Calculated properties

With DFT-PBEsol, we obtain for MnRu2As in P4/mmm, #123 a density of states within about 0.4 eV of the Fermi energy of 0.616 states/eV per atom, a spin polarization near the Fermi level of 48.23 % and a largest on-site spin moment of 3.265 μB. Calculations on Sn_{Ga} in Fe6Ga2B in P31m, #157 (on 1 of 6 sublattice sites) with DFT (r2SCAN) yield a density of states within about 0.4 eV of the Fermi energy of 0.490 states/eV per atom, a spin polarization near the Fermi level of -60.81 %, a net spin magnetization integrated over the cell of 44.68 μB and a largest on-site spin moment of 2.760 μB. Calculations on MgCd3Ga5 in Fmm2, #42 with DFT-PBEsol yield a density of states within about 0.4 eV of the Fermi energy of 0.379 states/eV per atom, a frequency of the highest optical mode at Γ in the computed cell of 201.2 cm⁻¹ and an E_mix (ref. MgCd8 and MgGa8, both I4/mmm) of 30.25 meV/atom. With HISS, we obtain for As_{Ge} in FeAl6Ge2 in P31m, #157 (on 1 of 12 sublattice sites) (remark: doubtful: the cells may differ in a second way, such as a distortion that only some of them made, so their differences needn't come from the stated change) a density of states within about 0.4 eV of the Fermi energy of 0.185 states/eV per atom. With DFT-PBEsol, we obtain for O substituting for F in AgF3 in Im-3 (1 in 24) a density of states within about 0.4 eV of the Fermi energy of 0.399 states/eV per atom. With DFT (LDA), we obtain for As_{Se} (site 2 of 4) in Ta2WSe4Te2 in P3m1, #156 (on 1 of 16 sublattice sites) (remark: doubtful: the cell's symmetry or starting geometry may have kept it from a lower structure) a density of states within about 0.4 eV of the Fermi energy of 0.598 states/eV per atom. With DFT-PBEsol, we obtain for neutral Hf_{Au} in Hf4AuSnN2 in P-6m2, #187 (32-atom simulation cell) a density of states within about 0.4 eV of the Fermi energy of 0.442 states/eV per atom. With DFT (LDA), we obtain for a neutral Al vacancy (4-fold site) in LaIr2CoAl4 in R-3m (32-atom cell) a density of states within about 0.4 eV of the Fermi energy of 0.533 states/eV per atom. Calculations on a vanadium-on-Ti substitution in Ti3FeAl3Si2 in P-62m, #189 (V doping level: 5.56%) with DFT (LDA) yield a density of states within about 0.4 eV of the Fermi energy of 0.768 states/eV per atom. With HSE03, we obtain for Cl_{Se} (site 5 of 5) in Hf3TiSe5Te3 in P3m1, #156 (Cl doping level: 20%) a density of states within about 0.4 eV of the Fermi energy of 0.337 states/eV per atom. Calculations on Zr substituting for La in LaScAl4 in F-43m (25% Zr) with LAK yield a density of states within about 0.4 eV of the Fermi energy of 0.502 states/eV per atom. Calculations on Pd7Ge in Fm-3m, #225 with DFT (r2SCAN) yield a density of states within about 0.4 eV of the Fermi energy of 1.091 states/eV per atom.